DFT results

Sr5Ir2Zn5 in C2/m was studied in r²SCAN, where its states at the Fermi level per eV per atom of its element (Sr 4d) equals 0.54, its states at the Fermi level per eV per atom of its element (Ir 5d) equals 0.39 and its states at the Fermi level per eV per atom of its element (Zn 3d) equals 0.007.

Within r²SCAN+U, orthorhombic Cs2MnP2O7 in Pnma is found to have an elastic constant (C44) of 13.7 GPa, an elastic constant (C55) of 12.6 GPa and an elastic constant (C66) of 10.4 GPa.

rhombohedral SrSeF6 in R-3m was studied in r²SCAN, where its distance to the next valence band equals 2.06 eV.

Within r²SCAN, V4WMn3 in P4/mmm is found to have a shear modulus of 97.7 GPa, a Young's modulus of 229 GPa, a Poisson ratio of 0.17, a density of 8.45 g/cm³, a hydrostatic bulk modulus of 117 GPa and a universal anisotropy index of 0.04.

Within r²SCAN+U, CoFeO(BO3) warwickite is found to have a bulk over shear modulus of 2.51, a longitudinal sound speed of 7.44 km/s, a transverse sound speed of 3.80 km/s, a mean sound speed of 4.25 km/s, a Debye temperature of 593 K and a minimum lattice thermal conductivity of 1.8 W/(m K).

trigonal Sc2Pd4Sn3 in P-3m1 was studied in r²SCAN, where its reflectance (450 nm) equals 41 %, its reflectance (550 nm) equals 46 %, its reflectance (633 nm) equals 53 % and its reflectance (650 nm) equals 54 %.

Within r²SCAN+rVV10, NaAu(CN3S2)2·3H2O in P-1 is found to have a distance to the next valence band of 0.01 eV.

Within r²SCAN, tetragonal YPt5Si in P4/mmm is found to have an absorption of a small sphere in water (400 to 700 nm) of 9.4 μm²/μm³ and an absorption of a small sphere in water (700 to 1350 nm) of 3.8 μm²/μm³.